- CsCl-type MgRh [Pm-3m, #221], interstitial helium atom (He_i): r2SCAN (remark: in a cell of 16 atoms) binding energy of one added He atom -3.10 eV, volume that one added He atom takes up 9.4 Å³
- Y3Ni19B10 [C2/m, #12], interstitial helium atom (He_i): r2SCAN binding energy of one added He atom -2.32 eV, volume that one added He atom takes up 4.0 Å³, change of the cell's net moment with one He atom added 0.00 μB